DFT results

Within r2SCAN+rVV10, the (0001) face of TlLuTe2 (R-3m) (same facet, different termination) (remark: may be polar) is found to have a surface energy of 0.7 J/m². Ti2O3 (titanium(III) oxide) (Pbca) was studied in r2SCAN+U with independent particles and r2SCAN+U's gap, at long wavelengths, where its long-wave birefringence by independent particles equals 0.134 and its long-wave refractive index by independent particles equals 2.61.